First-principles data

Compound, Symmetry, Method, Volume per atom [Å³/atom]
Rb4NaVWO4F8, P21/m, r2SCAN+rVV10, 15.3